formula & case & functional & remark & result \\
\hline
a-InGaZnO₄ at a low density of 5.24 g/cm³ & O atom (neighbours Zn at 1.95 Å (which has 4 O), In at 2.05 Å (5 O), In at 2.07 Å (5 O)), defect-free, quenched sample 1 & HSE06 ΔSCF on r2SCAN geometries & not checked against measurements; a learned potential made the glass & core-level O 1s binding-energy shift (relative to its element's mean in the defect-free film) -0.57 eV \\
amorphous HfO2 on amorphous SiO2 & O atom (bonded to 1 Si at 1.64 Å and 2 Hf at 2.12 to 2.31 Å; 2.6 Å from the defect's centre; 0.2 Å into the amorphous SiO2 from the interface) at interstitial H (charge -1; 0.5 Å into the amorphous SiO2 from the interface) in a stack & PBEsol ΔSCF on HSE06 geometries & atoms' shifts narrowly missed their lab check; one small model of the interface; includes a wider rearrangement of the stack & core-level O 1s binding-energy shift (relative to the same atom without the defect) 0.54 eV; initial-state part of the O 1s shift (relative to the same atom without the defect) 0.61 eV; final-state (screening) part of the O 1s shift (relative to the same atom without the defect) -0.07 eV \\